Computed values

r2SCAN predicts that the 4H polytype of SiC (P6₃mc) with nitrogen substituted for 6.25% of its silicon atoms (3.0×10²¹ dopants per cm³) (periodic array of neutral dopants, site beside 4 C (quasi-cubic), at the undoped r2SCAN lattice, site symmetry m, no spin-orbit coupling) (remark: not checked against measurements; another form is close in energy, and other methods may prefer it; the valence band edge is ill-defined) has a calculated mean energy of the majority-spin N p level in the gap (above the valence band edge) of 0.77 eV, a calculated bottom of the majority-spin N p level in the gap (above the valence band edge) of 0.47 eV, a calculated top of the majority-spin N p level in the gap (above the valence band edge) of 1.04 eV, a majority-spin N p gap-state occupancy of 100 % and a share on N of the majority-spin N p level in the gap of 32 %.